* Mo deposition on an Mo(110) substrate by thermal ALD with sequential exposures to MoBr4 and then CH3CH2OH, doses: 10 Pa for 2 s then 100 Pa for 10 s, with 5 s purges: a mean-field microkinetic model on rev-vdW-DF2 (worse than guessing on published processes) (remark: this model missed its lab check; no growth of Mo, with solid MoBr2 favoured; that may be false, as this functional puts deposition too far uphill) net Mo gain per ALD cycle at a substrate temperature of 100 °C 0.00 atoms/nm²